4H-CSi in P63mc, zinc substitutional on carbon, hexagonal C position in the 4H lattice, charge q = +1, 3 unpaired e⁻
functional: DFT-PBEsol
remark: its small supercell probably lowers the symmetry; from a small supercell, whose images affect the defect strongly
distance from Zn to Si (the 3 nearest Si): 2.19 Å
stretching force constant between Zn and Si (the 3 nearest Si): 11.2 eV/Å²
distance from Zn to Si (the 4th nearest Si): 2.20 Å
stretching force constant between Zn and Si (the 4th nearest Si): 10.3 eV/Å²